crystal & space group & case & theory & remark & r.m.s. atomic displacement √⟨u²⟩ relative to the lattice sites [Å] & largest principal strain against the perfect crystal at equal volume (in any cell, uncertain by up to 2 points) [%] \\
\hline
TaC & Fm$\bar{3}$m, No. 225 & random vacancies on the C sublattice, C-site fraction 24%, overall site fraction 12.0/100 & DFT (PBEsol) & - & 0.05 & 0.1 \\
CoSi & P2$_{1}$3, No. 198 & silicon atoms randomly occupying cobalt lattice sites, Co-site fraction 12%, overall site fraction 6.2/100 & DFT (PBEsol) & not fully relaxed & 0.19 & 1.9 \\